r2SCAN + SOC gives p-type conduction in kravtsovite (PdAg2S) (remark: The undoped crystal's own electrons and holes change the coefficient by 10 μV/K or more up to 10²¹ per cm³ at 300 K, up to 10²¹ at 600 K and up to 10²¹ at 900 K, and the second set's often at heavier doping and lower temperature too. Those values, of which some even have their sign reversed, hang on the overlap, and on giving electrons and holes the same relaxation time. r2SCAN can close a real gap. HSE06 gives these bands no gap) a Seebeck coefficient at 300 K and a carrier concentration of 1e+18 cm⁻³ of -1 μV K⁻¹, a Seebeck coefficient at 300 K and a carrier concentration of 1e+19 cm⁻³ of -1 μV K⁻¹, a Seebeck coefficient at 300 K and a carrier concentration of 1e+20 cm⁻³ of -1 μV K⁻¹ and a Seebeck coefficient at 300 K and a carrier concentration of 1e+21 cm⁻³ of -1 μV K⁻¹. r2SCAN + SOC predicts that HfFeIrAl (F-43m) (remark: The undoped crystal's own electrons and holes change the coefficient by 10 μV/K or more up to 10¹⁹ per cm³ at 600 K and up to 10²⁰ at 900 K, and the second set's often at heavier doping and lower temperature too. Those values hang on the gap, and on giving electrons and holes the same relaxation time. HSE06 gives these bands a gap of 1.40 eV) has a number density of carriers of each sign without doping at 300 K of 8.2e+15 cm⁻³, a number density of carriers of each sign without doping at 600 K of 2e+18 cm⁻³ and a number density of carriers of each sign without doping at 900 K of 1.8e+19 cm⁻³. HSE06 + SOC gives conduction electrons in Ag2CdSiO4 (I-4, tetragonal) a Seebeck coefficient at 300 K and a carrier concentration of 1e+18 cm⁻³ of -359 μV K⁻¹, a Seebeck coefficient at 300 K and a carrier concentration of 1e+19 cm⁻³ of -173 μV K⁻¹ and a Seebeck coefficient at 300 K and a carrier concentration of 1e+20 cm⁻³ of -50 μV K⁻¹. r2SCAN + SOC gives p-type conduction in AgInO(SeO4) (C2/c, monoclinic) (remark: The undoped crystal's own electrons and holes change the coefficient by 10 μV/K or more up to 10¹⁹ per cm³ at 900 K, and the second set's often at heavier doping and lower temperature too. Those values, of which some even have their sign reversed, hang on the gap, and on giving electrons and holes the same relaxation time. r2SCAN usually makes a gap too narrow. HSE06 gives these bands a gap of 2.26 eV) a highest power factor normalised by the relaxation time at 300 K of 5.6 ×10¹⁰ W/(m K² s), a highest power factor normalised by the relaxation time at 600 K of 8.3 ×10¹⁰ W/(m K² s) and a highest power factor normalised by the relaxation time at 900 K of 9.5 ×10¹⁰ W/(m K² s). r2SCAN + SOC predicts that p-type conduction in CaBiO3 (P21/c, monoclinic) (remark: The undoped crystal's own electrons and holes change the coefficient by 10 μV/K or more up to 10¹⁹ per cm³ at 900 K, and the second set's often at heavier doping and lower temperature too. Those values hang on the gap, and on giving electrons and holes the same relaxation time. r2SCAN usually makes a gap too narrow. HSE06 gives these bands a gap of 1.44 eV) has a highest power factor normalised by the relaxation time at 300 K of 15 ×10¹⁰ W/(m K² s), a highest power factor normalised by the relaxation time at 600 K of 27 ×10¹⁰ W/(m K² s) and a highest power factor normalised by the relaxation time at 900 K of 35 ×10¹⁰ W/(m K² s). r2SCAN + SOC predicts that p-type conduction in FeAs4 (C2/m, monoclinic) (remark: The undoped crystal's own electrons and holes change the coefficient by 10 μV/K or more up to 10¹⁸ per cm³ at 300 K, up to 10¹⁹ at 600 K and up to 10²⁰ at 900 K, and the second set's often at heavier doping and lower temperature too. Those values hang on the gap, and on giving electrons and holes the same relaxation time. r2SCAN usually makes a gap too narrow. HSE06 gives these bands a gap of 0.66 eV) has a highest power factor normalised by the relaxation time at 300 K of 7.9 ×10¹⁰ W/(m K² s), a highest power factor normalised by the relaxation time at 600 K of 18 ×10¹⁰ W/(m K² s) and a highest power factor normalised by the relaxation time at 900 K of 33 ×10¹⁰ W/(m K² s). r2SCAN predicts that PbTeO3 (P41) (at 300 K) has a lattice thermal conductivity of 0.72 W m-1 K-1, a κL (isotopically pure) of 0.72 W m-1 K-1, a κ_lat (grain size 100 nm) of 0.66 W m-1 K-1, a lattice thermal diffusivity αL of 0.36 mm²/s, a constant-volume volumetric heat capacity ρc_v of 1.99 MJ/(m³ K) and a heat-capacity-weighted mean anharmonic linewidth relative to frequency (%) of 6.8. r2SCAN predicts that CaLuO(BO3) (Pnma, orthorhombic) (at 600 kelvin) has a lattice thermal conductivity along the a axis within a single 100 nm grain of 1.0 W m-1 K-1, a κL along b in a single 100 nm grain of 2.0 W m-1 K-1 and a phonon thermal conductivity in the c direction inside one 100 nm grain of 1.3 W m-1 K-1. r2SCAN gives pyrochlore-type Pd2In2O7 (at 600 kelvin) a lattice thermal conductivity of 5.6 W m-1 K-1, a κL (isotopically pure) of 5.6 W m-1 K-1, a κ_lat (grain size 100 nm) of 3.5 W m-1 K-1, a lattice thermal diffusivity αL of 1.6 mm²/s, a constant-volume volumetric heat capacity ρc_v of 3.40 MJ/(m³ K) and a heat-capacity-weighted mean anharmonic linewidth relative to frequency (%) of 3.4. r2SCAN predicts that La3Cu3Sb4 (I-43d, cubic) has a Fröhlich binding energy for holes of 4 meV and a large-polaron binding energy for electrons of 2 meV. r2SCAN+rVV10 gives ordered SrTe0.25Se0.75 (P2/c, monoclinic) an average vibrational frequency of the strontium atoms of 114 1/cm, an average vibrational frequency of the tellurium atoms of 100 1/cm and an average vibrational frequency of the selenium atoms of 118 1/cm. PBEsol + SOC gives HfAu3 (Pmmn, orthorhombic) an unscreened plasma frequency of 4.4 eV, a vF,rms of 0.58 ×10⁶ m/s, an ω_log of 9.3 meV, an Allen–Dynes root-mean-square phonon frequency ω2 of 11 meV, an EPC constant λ × second moment of the phonon energy ⟨ω²⟩ of 43 meV² and a phonon energy at 50% of the integrated e-ph coupling strength λ of 9.4 meV.